Simulation summary

Calculations on the yttrium osmium silicide YOs2Si2 (I4/mmm, #139) with r2SCAN meta-GGA yield a plasma frequency of 4.77 eV, a rms Fermi velocity of 5.34 ×10⁵ m/s, a resistivity times mean free path of 12.1 ×10⁻¹⁶ Ω m², a lowest plasma frequency of 4.36 eV, a highest plasma frequency of 5.51 eV and a resistivity times mean free path along best axis of 9.28 ×10⁻¹⁶ Ω m².
Calculations on intermetallic LaCoAl (C2/m, #12) with r2SCAN meta-GGA yield a shear modulus of 32.4 GPa, a Young's modulus of 82.1 GPa, a Poisson ratio of 0.27, a density of 6.18 g/cm³, a hydrostatic bulk modulus of 53.4 GPa and a universal anisotropy index of 4.7.
With r2SCAN+U+rVV10, we obtain for LiTlFe2Br8 (C2/m) a hole mass (at 15° from [10−1]) of 3.6 m_e, a hole mass (along b) of 4.3 m_e and a hole mass (at 7° from [101]) of 5.7 m_e.
Calculations on C14H10ClN3O3S (P-1) with r2SCAN+rVV10 yield an energy of formation of -0.10 eV per atom.
Calculations on intermetallic La5Co2Ag (I4/mcm, #140) with r2SCAN meta-GGA (remark: metallic, and in good metals electrons carry most of the heat) yield a bulk over shear modulus of 6.74, a longitudinal sound speed of 2.54 km/s, a transverse sound speed of 0.89 km/s, a mean sound speed of 1.01 km/s, a Debye temperature of 100 K and a minimum lattice thermal conductivity of 0.26 W/(m K).
Calculations on the strontium calcium nickel germanide SrCaNi4Ge2 (P-6m2, #187) with r2SCAN meta-GGA yield a nearest neighbours (Ni–Ge) of 2.38 Å, a nearest neighbours (Ca–Ni) of 2.80 Å and a nearest neighbours (Sr–Ni) of 2.98 Å.
Calculations on intermetallic Ca3Pd4Al7 (C2/m, #12) with r2SCAN meta-GGA yield an electrons per atom (filled shells, Pd 4d) of 9.4, a band centre from the Fermi level (filled shells, Pd 4d) of -3.70 eV, an electrons per atom (filled shells, Al 3p) of 2.4 and a band centre from the Fermi level (filled shells, Al 3p) of -2.96 eV.
With HSE06 hybrid DFT, we obtain for the cesium lanthanum tungsten oxide CsLaW2O8 (C2/c, #15) a calculated least direct gap of 5.30 eV, a calculated band gap with spin-orbit coupling of 5.24 eV and a calculated least direct gap with spin-orbit coupling of 5.26 eV.
Calculations on intermetallic Cr3Al (Fm-3m, #225) with r2SCAN meta-GGA (remark: may be wrong, to judge by measurements) yield a Curie temperature of 2880 K, a mean field temperature of 4120 K, a Curie Weiss temperature of -3490 K, a magnon bandwidth of 1030 meV, a spin wave stiffness of 2400 meV Å² and an exchange stiffness of 53 pJ/m.
With r2SCAN meta-GGA, we obtain for intermetallic Ru6Ga5Al (Cmmm, #65) an electrons per atom (filled shells, Ru 4d) of 7.5, a band centre from the Fermi level (filled shells, Ru 4d) of -2.09 eV, an electrons per atom (filled shells, Ga 4s) of 0.9, a band centre from the Fermi level (filled shells, Ga 4s) of -7.51 eV, an electrons per atom (filled shells, Ga 4p) of 2.0 and a band centre from the Fermi level (filled shells, Ga 4p) of -3.96 eV.
With r2SCAN meta-GGA, we obtain for intermetallic La4Ru2Zn3 (C2/m, #12) a plasma frequency of 2.72 eV, a rms Fermi velocity of 3.11 ×10⁵ m/s, a resistivity times mean free path of 22.7 ×10⁻¹⁶ Ω m², a lowest plasma frequency of 2.07 eV, a highest plasma frequency of 3.48 eV and a resistivity times mean free path along best axis of 15.1 ×10⁻¹⁶ Ω m².
With r2SCAN meta-GGA, we obtain for the titanium tungsten carbide Ti5WC5 (C2/m, #12) an elastic constant (C46) of 4.3 GPa.
With r2SCAN meta-GGA, we obtain for intermetallic Cu2Ag2Au5 (C2/m, #12) a field gradient Vzz (Cu) of -0.84 ×10²¹ V/m², a field gradient's asymmetry (Cu) of 0.73, a quadrupole coupling size (Cu) of 4.47 MHz, a highest NQR line (Cu) of 2.43 MHz, a field gradient Vzz (Ag) of -1.51 ×10²¹ V/m² and a field gradient's asymmetry (Ag) of 0.79.
With r2SCAN+U shifted to the HSE06 gap, we obtain for the barium iron rhodium oxide Ba4FeRh2O9 (P321, #150) a refractive index at long wavelengths of 2.34, an electronic permittivity of 5.47, a refractive index at 589 nm of 2.28, a birefringence at long wavelengths of 0.551, a birefringence at 589 nm of 0.869 and an onset of direct absorption at 1 per μm of 1.53 eV.
Calculations on the nickel boride Ni3B (Cmcm, #63) with r2SCAN meta-GGA yield a bulk modulus of 242 GPa.
With r2SCAN+rVV10, we obtain for NaAg3Br4 (I-42m) a quadrupole coupling size (Br) of 78.8 MHz and a highest NQR line (Br) of 39.5 MHz.
Calculations on Pa2O2SeS2 (R-3m, #166) with HSE06 hybrid DFT yield a calculated least direct gap of 1.49 eV, a calculated band gap with spin-orbit coupling of 1.22 eV and a calculated least direct gap with spin-orbit coupling of 1.22 eV.
Calculations on intermetallic MnNi2Cu (I-4m2, #119) with r2SCAN meta-GGA yield a mean Bader charge (Mn) of 0.69 e, a mean Bader charge (Ni) of -0.26 e and a mean Bader charge (Cu) of -0.17 e.
Calculations on intermetallic Ca4PtAg3 (Pm, #6) with r2SCAN meta-GGA yield a unscreened plasma energy of free electrons of 4.10 eV, a least unscreened plasma energy over polarisations of 3.64 eV, a lowest plasmon of 8.96 eV, a plasmonic quality −ε1/ε2 at 633 nm of 0.60, a sunlight absorbed by an opaque piece of 36 % and a daylight through a 10 nm film of 41 %.
With r2SCAN meta-GGA, we obtain for the zirconium antimonide Zr5Sb4 (P6_3/mcm, #193) a permittivity at 633 nm (ε1) of -2.9 and a permittivity at 633 nm (ε2) of 15.
Calculations on the lithium calcium platinum silicide LiCaPt2Si2 (P-3m1, #164) with r2SCAN meta-GGA yield an electrons per atom (filled shells, Pt 5d) of 9.1, a band centre from the Fermi level (filled shells, Pt 5d) of -4.07 eV, an electrons per atom (filled shells, Si 3p) of 3.1 and a band centre from the Fermi level (filled shells, Si 3p) of -3.70 eV.
With r2SCAN meta-GGA, we obtain for intermetallic NiRh4Al5 (P4/mmm, #123) a width of hyperbolic range of 0.00 eV and a mean interband ε2 from 800 to 2500 nm of 28.
With r2SCAN+U, we obtain for NiIrSbO6 (P42nm) a volume of 10.8 Å³ per atom.
Calculations on the zinc indium gallium oxide ZnInGaO4 (R3m, #160) with r2SCAN meta-GGA yield an electron density of states mass of 0.23 m_e, an effective density of conduction states at 300 K of 2.7e+18 per cm³, a distance to the next conduction band of 3.01 eV, a hole mass of 2.3 m_e, a hole density of states mass of 5.9 m_e and an effective density of valence states at 300 K of 3.6e+20 per cm³.
Calculations on DyTiSi (P4/nmm) with r2SCAN meta-GGA yield a field gradient Vzz (Ti) of -0.96 ×10²¹ V/m², a field gradient's asymmetry (Ti) of 0.16, a quadrupole coupling size (Ti) of 5.73 MHz, a highest NQR line (Ti) of 1.23 MHz, a field gradient Vzz (Si) of 0.58 ×10²¹ V/m² and a field gradient's asymmetry (Si) of 0.00.
With r2SCAN+rVV10, we obtain for Ba4SnS5 (I4) a hole mass (in the ab plane) of 16 m_e and a hole mass (along c) of 0.47 m_e.
With r2SCAN meta-GGA, we obtain for Sc2PtGa3 (P3m1) a plasma frequency of 2.98 eV, a rms Fermi velocity of 3.35 ×10⁵ m/s, a resistivity times mean free path of 20.4 ×10⁻¹⁶ Ω m², a lowest plasma frequency of 2.53 eV, a highest plasma frequency of 3.19 eV and a resistivity times mean free path along best axis of 18.0 ×10⁻¹⁶ Ω m².
Calculations on LaPt2SnSb (P4/nmm) with r2SCAN meta-GGA yield a calculated band gap with spin-orbit coupling of 0.00 eV.
Calculations on the rubidium cerium cadmium sulfide RbCeCdS3 (Cmcm, #63) with r2SCAN+rVV10 yield a mean Bader charge (Rb) of 0.84 e, a mean Bader charge (Ce) of 1.87 e, a mean Bader charge (Cd) of 0.77 e and a mean Bader charge (S) of -1.16 e.
With r2SCAN+rVV10 shifted to the HSE06 gap, we obtain for the barium calcium telluride Ba3CaTe4 (P2/c, #13) a refractive index at long wavelengths of 2.36, an electronic permittivity of 5.58, a refractive index at 589 nm of 2.57, a birefringence at long wavelengths of 0.004, a birefringence at 589 nm of 0.009 and an onset of direct absorption at 1 per μm of 2.69 eV.
Calculations on the yttrium vanadium iridium germanide Y2VIr4Ge3 (P-4m2, #115) with r2SCAN meta-GGA yield a mean Bader basin volume (Y) of 14.9 Å³, a mean Bader basin volume (V) of 10.8 Å³, a mean Bader basin volume (Ir) of 22.8 Å³ and a mean Bader basin volume (Ge) of 14.7 Å³.
Calculations on the strontium ruthenium oxide SrRu3O9 (P2_1/m, #11) with r2SCAN meta-GGA yield an elastic constant (C44) of 61.6 GPa, an elastic constant (C55) of 113 GPa, an elastic constant (C66) of 85.8 GPa, an elastic constant (C15) of -8.4 GPa, an elastic constant (C25) of 10.5 GPa and an elastic constant (C35) of -2.7 GPa.